Simulation summary

transition-state theory on rev-vdW-DF2//r²SCAN+rVV10 predicts that the reaction O-H* + SiMe3Cl → O-SiMe3* + HCl (first ligand exchange) on OH-terminated α-cristobalite SiO₂(101), 4.9 single SiOH/nm² (slab model with a 1.63 nm² lateral cell) (remark: r2SCAN+rVV10 missed its lab check on barriers) has a log10 of the rate of crossing the barrier in s⁻¹ (from the gas at 1 Torr, per free site, 100 °C) of -7.2, a log10 of the rate of crossing the barrier in s⁻¹ (from the gas at 1 Torr, per free site, 200 °C) of -5.7, a log10 of the rate of crossing the barrier in s⁻¹ (from the gas at 1 Torr, per free site, 300 °C) of -4.6, a log10 of the rate of crossing the barrier in s⁻¹ (from the gas at 1 Torr, per free site, 400 °C) of -3.9, a log10 of the rate constant of crossing the barrier in s⁻¹ (from the adsorbed state, 100 °C) of -1.9 and a log10 of the rate constant of crossing the barrier in s⁻¹ (from the adsorbed state, 200 °C) of 1.0.
r²SCAN with semicore states predicts that an O atom (bonded to 2 In and 1 Zn at 1.96 to 2.07 Å) in a-InGaZnO₄ at a low density of 5.53 g/cm³ (defect-free quenched configuration #8) (remark: such values missed their lab check; a learned potential made the glass) has a quadrupole coupling C_Q of ¹⁷O of 5.05 MHz.
r²SCAN with HSE06 band edges predicts that interstitial W in 4H-SiC (space group P63mc) (remark: a lower state may be missing; spin-orbit coupling matters here, and is left out; less sure for a partly filled d or f shell; the host's gap may be too narrow) has a transition level above valence band (+2/+1) of 1.37 eV, a transition level below conduction band (+2/+1) of 1.77 eV, a transition level above valence band (+1/0) of 2.03 eV and a transition level below conduction band (+1/0) of 1.11 eV.
DFT (PBEsol) predicts that the band of the antisymmetric Si-Cl stretch of Cl bonded to Si (2 modes per cell) at the reacting site after the step SiCl2(g) + Cl* → SiCl3* (at a surface Ge atom next to Si) on Cl-capped (001) face of silicon with 2×1 periodicity (computational cell 2.4 nm² in area) (remark: the product may have lower forms) has a mean length of the stretching bonds of 2.039 Å.